We ran r²SCAN on trigonal Sn3As2Se6 [#162] and found that its N(E) within ~0.4 eV of EF is 0.197 states/eV per atom.
When monoclinic Ir8Ni3 [#12] (under 7.5 GPa) is calculated with LDA, the N(E) within ~0.4 eV of EF is 1.164 states/eV per atom.